Computed values

When Mo2S3Te (P3m1) (-4.5% biaxial strain in the (0001) plane, other dimensions held) is calculated with vdW-DF2, the hole mass (harmonic mean over directions) is 0.878 m_e.